Relaxed structures from a DFT study of the aqueous cleavage of the Si-Si bond of Si(OH)3-SiH3 (a cluster model of silicon) by H3PO4; 3 further explicit waters

They can include metastable forms and fragments. Learned potentials proposed many of the starting structures.

An intermediate (15 H, 10 O, 1 P and 2 Si atoms, singlet), relaxed in B3LYP-D4 in a continuum of water:
28
pbc="F F F"
O -0.821 0.622 3.228
Si -0.584 0.151 1.588
O -0.014 1.668 1.138
O -2.197 -0.167 1.209
Si 0.914 -1.629 1.83
O 0.967 -0.917 -2.497
P -0.271 -0.209 -1.851
O -0.27 1.297 -2.305
O -1.498 -0.852 -2.54
O -0.259 -0.351 -0.36
O -3.372 -1.288 -0.919
O 1.633 2.356 -0.856
O 3.12 0.113 -1.495
H -1.007 -0.092 3.855
H 0.008 2.286 1.886
H -2.796 -0.005 1.954
H 2.217 -1.287 1.193
H 0.407 -2.865 1.174
H 1.204 -1.977 3.252
H 1.859 -0.57 -2.135
H 0.459 1.836 -1.86
H -2.971 -0.913 -0.087
H -3.488 -2.237 -0.749
H -2.303 -1.065 -1.904
H 1.11 2.179 -0.028
H 1.876 3.294 -0.843
H 2.744 0.978 -1.204
H 3.335 -0.357 -0.673
